First-principles data

compound & symmetry & case & theory & remark & calculated band gap [eV] \\
\hline
HfNb3Ti2N6 & P3m1 & on the lattice of HfNb3V2N6 & HSE06 & - & 0.00 \\
Mn2SnO4 & Cmmm & - & HSE06 & - & 2.82 \\
rhombohedral BaBiO3 & R-3 & +2.25% biaxial strain in the (11-20) plane & HSE03 & doubtful: the cells may differ in a second way, such as a distortion that only some of them made, so their differences needn't come from the stated change & 0.59 \\
CdAl2Te4 & P-42m & - & GW (G0W0@HSE06) & - & 2.62 \\